amorphous oxide with a metal composition of In:Ga:Zn = 1:3:2, Ga atom (bonded to 5 O; 3.42 Å from the defect) at an O vacancy holding one H (charge -1; as H on metal; the missing O was bonded to 1 In, 1 Ga and 2 Zn; nearest metals Zn at 1.4 Å, Ga at 1.6 Å, Zn at 2.3 Å, In at 2.4 Å and Ga at 3.4 Å) | HSE06 on r²SCAN geometries (remark: such values missed their lab check; a learned potential made the glass; it may ionize in a larger cell; metals trap two of the electrons, and in HSE06 such forms are almost never as stable as charge +1) | quadrupole interaction constant C_Q of the ⁷¹Ga nucleus: 9.9 MHz
amorphous ternary oxide containing gallium and zinc in a mole ratio of 1 to 2, Ga atom (bonded to 4 O at 1.81 to 1.87 Å), undefected host, quenched structure no. 1 | r²SCAN with semicore states (remark: such values missed their lab check; a learned potential made the glass) | quadrupole interaction constant C_Q of the ⁷¹Ga nucleus: -10.8 MHz
amorphous ternary oxide containing indium and gallium in a mole ratio of 3 to 1, Ga atom (bonded to 4 O; 3.00 Å from the defect) at an O vacancy (charge 0; the missing O was bonded to 2 In and 1 Ga; nearest metals Ga at 1.6 Å, In at 2.2 Å, In at 2.6 Å, Ga at 3.0 Å and In at 3.6 Å) | r2SCAN meta-GGA (remark: such values missed their lab check; a learned potential made the glass; the sign means little, as η is near 1) | quadrupole interaction constant C_Q of the ⁷¹Ga nucleus: 11.0 MHz | quadrupolar asymmetry: 0.90
amorphous InGaZnO₄ quenched at 3 K/ps, Ga atom (bonded to 5 O; 3.24 Å from the defect) at interstitial H (charge -1; as a hydroxyl; nearest metals Ga at 2.4 Å, Ga at 2.4 Å, Zn at 2.5 Å, In at 3.1 Å and In at 3.2 Å) | LAK on r²SCAN geometries (remark: such values missed their lab check; a learned potential made the glass; metals trap two of the electrons, and in HSE06 such forms are almost never as stable as charge +1; includes a lasting rearrangement of the glass) | quadrupole interaction constant C_Q of the ⁷¹Ga nucleus: 20.3 MHz
amorphous oxide with a metal composition of In:Ga:Zn = 3:2:1, Ga atom (bonded to 4 O; 3.93 Å from the defect) (the lower in coupling of 2 such) at an O vacancy holding one H (charge +1; as H on metal; the missing O was bonded to 3 In and 1 Ga; nearest metals Ga at 2.1 Å, In at 2.2 Å, In at 2.3 Å, In at 2.6 Å and Zn at 3.6 Å) | r2SCAN meta-GGA (remark: such values missed their lab check; a learned potential made the glass) | quadrupole interaction constant C_Q of the ⁷¹Ga nucleus: 24.0 MHz | quadrupolar asymmetry: 0.26
amorphous ternary oxide containing gallium and zinc in a mole ratio of 5 to 1, Ga atom (neighbours O at 1.85, 1.88, 1.89, 1.93 and 2.26 Å; nearest metal Ga at 3.08 Å; 3.48 Å from the defect) at interstitial H (charge +1; as a hydroxyl; nearest metals Ga at 2.3 Å, Ga at 2.4 Å, Zn at 2.4 Å, Ga at 2.7 Å and Ga at 2.8 Å) | LAK on r²SCAN geometries (remark: such values missed their lab check; a learned potential made the glass; the sign means little, as η is near 1) | quadrupole interaction constant C_Q of the ⁷¹Ga nucleus: 10.2 MHz | quadrupolar asymmetry: 0.97
amorphous oxide with a metal composition of In:Ga:Zn = 1:4:1, Ga atom (bonded to 5 O at 1.87 to 2.06 Å), undefected host, quenched structure no. 2 | HSE06 on r²SCAN geometries (remark: such values missed their lab check; a learned potential made the glass) | quadrupole interaction constant C_Q of the ⁷¹Ga nucleus: 11.4 MHz
amorphous oxide with a metal composition of In:Ga:Zn = 3:1:2, Ga atom (bonded to 4 O; 1.94 Å from the defect) at an O vacancy (charge +2; the missing O was bonded to 1 In, 1 Ga and 2 Zn; nearest metals Ga at 1.9 Å, In at 2.4 Å, Zn at 2.4 Å, Zn at 2.9 Å and Zn at 3.0 Å) | HSE06 on r²SCAN geometries (remark: such values missed their lab check; a learned potential made the glass; includes a lasting rearrangement of the glass) | quadrupole interaction constant C_Q of the ⁷¹Ga nucleus: 27.5 MHz
amorphous oxide with a metal composition of In:Ga:Zn = 1:3:6, Ga atom (bonded to 4 O; 3.58 Å from the defect) at an O vacancy holding two H (charge +2; as one H on metal and a hydroxyl; the missing O was bonded to 1 Ga and 3 Zn; nearest metals Ga at 1.8 Å, Zn at 2.1 Å, Zn at 2.3 Å, Zn at 2.8 Å and Zn at 3.3 Å) | LAK on r²SCAN geometries (remark: such values missed their lab check; a learned potential made the glass; the structure isn't a minimum in HSE06) | quadrupole interaction constant C_Q of the ⁷¹Ga nucleus: -14.9 MHz
amorphous In-Ga-Zn oxide (In:Ga:Zn = 1:2:1), Ga atom (bonded to 4 O; 3.58 Å from the defect) at an O vacancy (charge +2; the missing O was bonded to 1 In, 2 Ga and 1 Zn; nearest metals Ga at 2.4 Å, Zn at 2.5 Å, In at 2.5 Å, Ga at 2.8 Å and Ga at 3.6 Å) | r2SCAN meta-GGA (remark: such values missed their lab check; a learned potential made the glass; the sign means little, as η is near 1) | quadrupole interaction constant C_Q of the ⁷¹Ga nucleus: 19.1 MHz | quadrupolar asymmetry: 0.95
am-Ga₂O₃, Ga atom (bonded to 5 O at 1.85 to 2.02 Å), undefected host, quenched structure no. 1 | r²SCAN with semicore states (remark: such values missed their lab check; a learned potential made the glass) | quadrupole interaction constant C_Q of the ⁷¹Ga nucleus: -25.7 MHz
amorphous In-Ga-Zn oxide (In:Ga:Zn = 2:1:1), Ga atom (bonded to 4 O; 2.52 Å from the defect) at an O vacancy holding one H (charge +1; as H on metal; the missing O was bonded to 2 Ga and 1 Zn; nearest metals Ga at 1.8 Å, Zn at 1.9 Å, Ga at 2.6 Å, Ga at 2.7 Å and Ga at 3.7 Å) | r2SCAN meta-GGA (remark: such values missed their lab check; a learned potential made the glass) | quadrupole interaction constant C_Q of the ⁷¹Ga nucleus: 33.3 MHz | quadrupolar asymmetry: 0.18
amorphous ternary oxide containing gallium and zinc in a mole ratio of 1 to 1, Ga atom (bonded to 4 O at 1.81 to 1.95 Å), undefected host, quenched structure no. 2 | r2SCAN meta-GGA (remark: such values missed their lab check; a learned potential made the glass; the sign means little, as η is near 1) | quadrupole interaction constant C_Q of the ⁷¹Ga nucleus: -16.3 MHz | quadrupolar asymmetry: 0.91
amorphous oxide with a metal composition of In:Ga:Zn = 2:2:1, Ga atom (bonded to 4 O at 1.78 to 1.88 Å), undefected host, quenched structure no. 5 | r²SCAN with semicore states (remark: such values missed their lab check; a learned potential made the glass) | quadrupole interaction constant C_Q of the ⁷¹Ga nucleus: 27.3 MHz
amorphous oxide with a metal composition of In:Ga:Zn = 2:1:3, Ga atom (bonded to 4 O; 3.40 Å from the defect) at interstitial H (charge -1; as H on metal; nearest metals Ga at 1.7 Å, Zn at 2.0 Å, Zn at 2.4 Å, Zn at 2.8 Å and Zn at 3.2 Å) | r2SCAN meta-GGA (remark: such values missed their lab check; a learned potential made the glass; usually not the lowest form at this charge) | quadrupole interaction constant C_Q of the ⁷¹Ga nucleus: -15.6 MHz | quadrupolar asymmetry: 0.41
amorphous ternary oxide containing indium and gallium in a mole ratio of 1 to 1, Ga atom (bonded to 6 O; 3.29 Å from the defect) at an O vacancy holding one H (charge +1; as H on metal; the missing O was bonded to 1 In and 2 Ga; nearest metals Ga at 1.8 Å, In at 2.0 Å, Ga at 2.7 Å, Ga at 3.0 Å and In at 3.2 Å) | r2SCAN meta-GGA (remark: such values missed their lab check; a learned potential made the glass) | quadrupole interaction constant C_Q of the ⁷¹Ga nucleus: -12.6 MHz | quadrupolar asymmetry: 0.62
amorphous oxide with a metal composition of In:Ga:Zn = 3:1:1, Ga atom (neighbours O at 1.85, 1.85 and 1.86 Å; H at 1.59 Å; nearest metal Ga at 3.22 Å; 1.59 Å from the defect) at an O vacancy holding one H (charge +1; as H on metal; the missing O was bonded to 2 In, 1 Ga and 1 Zn; nearest metals Ga at 1.9 Å, In at 2.4 Å, In at 2.5 Å, Zn at 2.6 Å and In at 3.4 Å) | r2SCAN meta-GGA (remark: such values missed their lab check; a learned potential made the glass) | quadrupole interaction constant C_Q of the ⁷¹Ga nucleus: 10.9 MHz | quadrupolar asymmetry: 0.52
amorphous oxide with a metal composition of In:Ga:Zn = 1:1:4, Ga atom (bonded to 4 O; 3.69 Å from the defect) at an O vacancy holding one H (charge +1; as H on metal; the missing O was bonded to 1 In, 1 Ga and 2 Zn; nearest metals Ga at 1.9 Å, Zn at 2.0 Å, In at 2.5 Å, Zn at 2.6 Å and Zn at 3.3 Å) | HSE06 on r²SCAN geometries (remark: such values missed their lab check; a learned potential made the glass) | quadrupole interaction constant C_Q of the ⁷¹Ga nucleus: 12.1 MHz
amorphous In-Ga-Zn oxide (In:Ga:Zn = 4:2:3), Ga atom (bonded to 4 O; 3.09 Å from the defect) at an O vacancy (charge 0; the missing O was bonded to 3 In and 1 Zn; nearest metals Zn at 1.8 Å, In at 2.1 Å, In at 2.6 Å, In at 2.7 Å and Ga at 3.1 Å) | HSE06 on r²SCAN geometries (remark: such values missed their lab check; a learned potential made the glass) | quadrupole interaction constant C_Q of the ⁷¹Ga nucleus: 22.1 MHz
amorphous oxide with a metal composition of In:Ga:Zn = 5:1:3, Ga atom (bonded to 5 O; 3.11 Å from the defect) at an O vacancy (charge +2; the missing O was bonded to 3 In; nearest metals In at 2.1 Å, In at 2.4 Å, In at 2.5 Å, Ga at 3.1 Å and Zn at 3.5 Å) | r2SCAN meta-GGA (remark: such values missed their lab check; a learned potential made the glass) | quadrupole interaction constant C_Q of the ⁷¹Ga nucleus: -11.1 MHz | quadrupolar asymmetry: 0.24
amorphous oxide with a metal composition of In:Ga:Zn = 1:1:2, Ga atom (bonded to 4 O; 3.86 Å from the defect) at interstitial H (charge -1; as H on metal; nearest metals Zn at 1.7 Å, In at 2.1 Å, Zn at 2.3 Å, Ga at 2.6 Å and In at 3.2 Å) | LAK on r²SCAN geometries (remark: such values missed their lab check; a learned potential made the glass; usually not the lowest form at this charge) | quadrupole interaction constant C_Q of the ⁷¹Ga nucleus: -15.2 MHz
amorphous Ga-Zn oxide (Ga:Zn = 2:1), Ga atom (bonded to 4 O and 1 H; to 5 O without the defect; 1.87 Å from the defect) at an O vacancy holding one H (charge +1; as H on metal; the missing O was bonded to 3 Ga; nearest metals Ga at 1.8 Å, Ga at 2.0 Å, Ga at 2.3 Å, Ga at 3.3 Å and Zn at 3.4 Å) | LAK on r²SCAN geometries (remark: such values missed their lab check; a learned potential made the glass) | quadrupole interaction constant C_Q of the ⁷¹Ga nucleus: 23.3 MHz
amorphous ternary oxide containing indium and gallium in a mole ratio of 1 to 2, Ga atom (bonded to 4 O at 1.82 to 1.90 Å) (the higher in coupling of 2 such), undefected host, quenched structure no. 2 | r²SCAN with semicore states (remark: such values missed their lab check; a learned potential made the glass) | quadrupole interaction constant C_Q of the ⁷¹Ga nucleus: -14.3 MHz
amorphous oxide with a metal composition of In:Ga:Zn = 2:3:1, Ga atom (with a share of the trapped electrons; neighbours O at 1.88, 1.89, 1.96 and 2.02 Å; nearest metal In at 2.63 Å; 1.99 Å from the defect) at an O vacancy (charge 0; the missing O was bonded to 1 In and 2 Ga; nearest metals In at 1.4 Å, Ga at 2.0 Å, Ga at 2.5 Å, Zn at 3.5 Å and Ga at 3.5 Å) | r2SCAN meta-GGA (remark: such values missed their lab check; a learned potential made the glass; the sign means little, as η is near 1) | quadrupole interaction constant C_Q of the ⁷¹Ga nucleus: 10.8 MHz | quadrupolar asymmetry: 0.96